Within DFT (r2SCAN), Sc2Pd5Cu (space group Pbam) is found to have a real part of the dielectric function at 633 nm of 21 and an ε″(633 nm) of 32.
Ca1 Ga3 Sr1 (space group Cmcm) was studied in DFT (r2SCAN), where its real part of the dielectric function at 633 nm equals -1.4 and its ε″(633 nm) equals 19.
Al1 Ca1 Cu1 La1 (space group F-43m) was studied in DFT (r2SCAN), where its real part of the dielectric function at 633 nm equals 1.6 and its ε″(633 nm) equals 21.
Within DFT (r2SCAN), Mg5 Mo1 Rh6 (space group Immm) is found to have a real part of the dielectric function at 633 nm of 1.9 and an ε″(633 nm) of 28.
CeNiSi (space group I41md) was studied in DFT (r2SCAN), where its real part of the dielectric function at 633 nm equals -4.0 and its ε″(633 nm) equals 23.
Within DFT (r2SCAN), In1 La1 Pd1 Rh1 (space group P-3m1) is found to have a real part of the dielectric function at 633 nm of -2.4 and an ε″(633 nm) of 13.
Al1 Cr1 Ni1 Ru1 (space group F-43m) was studied in DFT (r2SCAN), where its real part of the dielectric function at 633 nm equals 5.3 and its ε″(633 nm) equals 23.
Ba1 Bi2 Cu2 (space group P4/nmm) was studied in r2SCAN+rVV10, where its real part of the dielectric function at 633 nm equals 9.8 and its ε″(633 nm) equals 15.
Within r2SCAN+rVV10, Cu1 Mn1 Te2 (space group P-4m2) is found to have a real part of the dielectric function at 633 nm of 4.5 and an ε″(633 nm) of 1.3.
CaHf4Pd5 (space group P4/mmm) was studied in DFT (r2SCAN), where its real part of the dielectric function at 633 nm equals -6.1 and its ε″(633 nm) equals 7.8.
Within DFT (r2SCAN), RuRhGaSn (space group F-43m) is found to have a real part of the dielectric function at 633 nm of 6.4 and an ε″(633 nm) of 20.
Within r2SCAN+rVV10, Sb1 Th1 (space group Fm-3m) is found to have a real part of the dielectric function at 633 nm of 6.2 and an ε″(633 nm) of 4.6.